Computed values

compound  symmetry  theory  result
VIr3  Pmmn  DFT-r2SCAN  Vzz(V) 1.46 ×10²¹ V/m²; η of the EFG at V 0.29; absolute value of the nuclear quadrupole coupling constant of vanadium 1.84 MHz; highest V NQR frequency 0.391 MHz
C15H12ClN3O4  Cc  r2SCAN+rVV10  Vzz(Cl) 34.8 ×10²¹ V/m²; η of the EFG at Cl 0.19; absolute value of the nuclear quadrupole coupling constant of chlorine 68.8 MHz; highest Cl NQR frequency 34.6 MHz